Calculated properties

Sc7GaN8 [C2/m], neutral H interstitial, 32-atom cell, from the pure elements by hybrid DFT (HSE06) (remark: doubtful: it includes the strain energy of another functional's geometry) → ΔEf 1.04 eV
tetragonal Nb2CrMn intermetallic [P4/mmm], neutral chromium-on-niobium antisite (CrNb), 32-atom cell, from the pure elements by DFT-LDA (remark: doubtful: it includes the strain energy of another functional's geometry) → ΔEf 1.06 eV
tetragonal CaMgIn intermetallic [I4/mmm], neutral indium vacancy (VIn), 30-atom cell, from the pure elements by MACE-MPA-0 (machine-learned potential) → ΔEf 1.13 eV
rhombohedral sodium lanthanum iron oxide NaLa2FeO6 [R-3], neutral lanthanum vacancy (VLa), 30-atom cell, from the pure elements by DFT (PBEsol) → ΔEf 12.39 eV
SrBiAsO5 [P-1], neutral Sr vacancy, 32-atom cell, from the pure elements by r2SCAN+D3(BJ) (remark: doubtful: it includes the strain energy of another functional's geometry) → ΔEf 11.29 eV
trigonal O6PbSrTe [P312], neutral interstitial tellurium (Te(i)), 27-atom cell, from the pure elements by MACE-MPA-0 (machine-learned potential) → ΔEf 1.45 eV
trigonal CMo3N3Ta [P3m1], neutral carbon-on-nitrogen antisite (CN) (site 2 of 3), 32-atom cell, from the pure elements by DFT (r2SCAN) → ΔEf 0.75 eV
tetragonal yttrium manganese chromium silicide YMnCrSi2 [I-4m2], neutral carbon in an interstitial position (C(i)), 25-atom cell, from the pure elements by DFT (PBEsol) → ΔEf 0.14 eV
monoclinic tantalum niobium tungsten carbide Ta2NbW3C6 [Cm], neutral tungsten vacancy (VW) (site 3 of 3), 24-atom cell, from the pure elements by AM05 (remark: doubtful: it includes the strain energy of another functional's geometry) → ΔEf 5.58 eV
cubic BaPt4In intermetallic [F-43m], neutral platinum vacancy (VPt), 24-atom cell, from the pure elements by r2SCAN+SOC → ΔEf 1.33 eV
hexagonal platinum bismuth antimonide Pt2BiSb [P-6m2], neutral bismuth-on-antimony antisite (BiSb), 32-atom cell, from the pure elements by DFT (PBEsol) → ΔEf 0.21 eV
trigonal Br2I4Sn3 [P-3m1], neutral iodine vacancy (VI) (site 2 of 2), 36-atom cell, from the pure elements by DFT (r2SCAN) (remark: doubtful: it includes the strain energy of another functional's geometry) → ΔEf 2.39 eV
tetragonal Ga5P4Sb [I-4], neutral oxygen in an interstitial position (O(i)), 30-atom cell, from the pure elements by MACE-MPA-0 (machine-learned potential) → ΔEf -1.54 eV
tetragonal TiMo2Pt intermetallic [P42/mmc], neutral molybdenum vacancy (VMo), 32-atom cell, from the pure elements by mBEEF (remark: doubtful: it includes the strain energy of another functional's geometry) → ΔEf 2.46 eV
MgAg3Ga3 [R-3], neutral C interstitial, 28-atom cell, from the pure elements by hybrid DFT (HSE06) (remark: doubtful: it includes the strain energy of another functional's geometry) → ΔEf 2.32 eV
orthorhombic TaNbW14 intermetallic [Cmmm], neutral tantalum-on-tungsten antisite (TaW) (site 4 of 6), 32-atom cell, from the pure elements by DFT (PBEsol) → ΔEf -0.36 eV
La3Au8In3 [P-1], neutral Au-on-La antisite (17-fold site), 28-atom cell, from the pure elements by DFT (PBEsol) → ΔEf 3.42 eV
tetragonal lanthanum rhodium zinc germanide La2Rh4ZnGe3 [P-4m2], neutral rhodium-on-germanium antisite (RhGe) (5-fold site), 30-atom cell, from the pure elements by BEEF-vdW (remark: doubtful: it includes the strain energy of another functional's geometry) → ΔEf 1.71 eV
cubic yttrium copper oxide YCu3O4 [Pm-3n], neutral carbon in an interstitial position (C(i)), 32-atom cell, from the pure elements by hybrid DFT (HSE06) (remark: doubtful: it includes the strain energy of another functional's geometry) → ΔEf 2.97 eV
rhombohedral Pt2Cu3Al2 intermetallic [R3m], neutral aluminum vacancy (VAl) (next to 6 Al and 6 Cu), 28-atom cell, from the pure elements by SevenNet-0 (machine-learned potential) → ΔEf 0.79 eV
rhombohedral Zr2ZnGa3 intermetallic [R-3m], neutral zirconium vacancy (VZr), 24-atom cell, from the pure elements by MACE-MPA-0 (machine-learned potential) → ΔEf 2.14 eV
MgLa2Pt3Zn4 [P-4m2], neutral Zn interstitial, 30-atom cell, from the pure elements by r2SCAN+SOC (remark: doubtful: it includes the strain energy of another functional's geometry) → ΔEf 0.86 eV
monoclinic Ge9Si2Sn5 [Cm], neutral tin-on-germanium antisite (SnGe) (site 7 of 9), 48-atom cell, from the pure elements by hybrid DFT (HSE06) (remark: doubtful: it includes the strain energy of another functional's geometry) → ΔEf -0.01 eV
monoclinic Hf5S6Se2Te2 [Cm], neutral tellurium vacancy (VTe) (site 1 of 2), 30-atom cell, from the pure elements by MS0 (remark: doubtful: it includes the strain energy of another functional's geometry) → ΔEf 2.53 eV